First-principles data

NdCrOTe (space group P4/nmm); HSE06 hybrid DFT (remark: 4f levels left out); calculated least direct gap 1.85 eV
Ti3Nb2Sb (space group P-3c1); r2SCAN meta-GGA; density 6.94 g/cm³; energy above competing phases -11 meV/atom; cohesive energy 5.22 eV/atom; states at Fermi level 0.78 per eV per atom
CuBeO2 (space group P42/mmc); r2SCANh; calculated least direct gap 2.62 eV; density 5.03 g/cm³
Y3CuTe5 (space group Cmcm); r2SCAN meta-GGA; net moment 0.00 μB/atom
Si2O3I2 (space group Ccc2); HSE06 hybrid DFT; calculated band gap 4.94 eV
SrMn2PtTe6 (space group Pm); r2SCAN meta-GGA; largest atomic moment 4.24 μB; magnetisation 0.00 T; size of the spin polarisation at Fermi level 7 %; lead of parallel spins over the best other order -337 meV per magnetic atom
NaVSe2 (space group R-3m), element: V; r2SCAN+U+V (U and V by linear response); largest moment of an atom by r2SCAN+U+V 2.09 μB
(10-10)-oriented wurtzite BeS surface (space group P6_3mc); r2SCAN meta-GGA; surface energy 0.64 J/m2
Ga3P4 (space group Cm); r2SCAN+rVV10; volume 19.8 Å³/atom
Be3Bi2P4 (space group P2_12_12); r2SCAN+rVV10; volume 20.1 Å³/atom
TiGaSn (space group P1); r2SCAN meta-GGA; largest atomic moment 0.68 μB; magnetisation 0.00 T; size of the spin polarisation at Fermi level 0.00 %; lead of parallel spins over the best other order -11 meV per magnetic atom
Cs2SnGeCl6 (space group Fm-3m), (100) surface; r2SCAN meta-GGA; surface energy 0.14 J/m2
HfVPd6 (space group Fm-3m), (110) surface; r2SCAN meta-GGA; work function 4.27 eV
NiPd2Zn (space group P4/mmm); r2SCAN meta-GGA; energy of formation -0.28 eV/atom
V2MoO7 (space group Fmmm); r2SCAN+U+rVV10; volume 12.2 Å³/atom
CaAg4O3 (space group P-1); r2SCAN meta-GGA; density 6.84 g/cm³; energy above competing phases 36 meV/atom; cohesive energy 3.66 eV/atom
TiNb3PS5 (space group P2_1), double counting: fixed, bands: pbesol, kelvin: 600; PBEsol+DMFT at 600 K with a fixed double counting; magnetic ions' share of the states at the poorer edge of the gap by DMFT, taken as 0 if there is no gap or a wide band sets it 0.00 %
BeO (space group Pa-3), (110) surface; r2SCAN meta-GGA; surface energy 0.17 J/m2
Fe3PdAl4 (space group I4/mmm); r2SCAN meta-GGA (remark: the magnetic order is undecided); net moment 0.30 μB/atom
(011)-oriented beta-LiGaO2 surface; r2SCAN meta-GGA; surface energy 1.46 J/m2
La2CuMnO6 (space group P-1); r2SCAN+U; volume 11.8 Å³/atom
SnMoSe5 (space group P1); r2SCAN+rVV10; density 5.80 g/cm³; energy above competing phases 28 meV/atom; cohesive energy 3.77 eV/atom
CaY2CrFe2C6 (space group Amm2); r2SCAN meta-GGA; volume 12.7 Å³/atom
Sr3RhO5 (space group Pcca); r2SCAN meta-GGA; density 5.64 g/cm³; energy above competing phases 21 meV/atom; cohesive energy 5.16 eV/atom; states at Fermi level 0.30 per eV per atom